Simulation summary

At the PET-MAD corrected by r²SCAN, by classical dynamics level, NaBiF4 [I41/amd] (element: F, temperature: 800, vacancies: 0) shows a log₁₀ F tracer diffusivity (or upper bound) in the defect-free crystal at 800 K from MD with a DFT-corrected potential of -5.48 cm²/s and a log₁₀ σ_F (ionic, 800 K, perfect crystal, value or upper limit) of -0.35 log₁₀ of S/cm. According to PET-MAD corrected by r²SCAN, by classical dynamics, Pb2GaF7 [P-1] (element: F, temperature: 800, vacancies: 0) (remark: an upper limit) has a log₁₀ F tracer diffusivity (or upper bound) in the defect-free crystal at 800 K from MD with a DFT-corrected potential of -6.48 cm²/s and a log₁₀ σ_F (ionic, 800 K, perfect crystal, value or upper limit) of -1.47 log₁₀ of S/cm.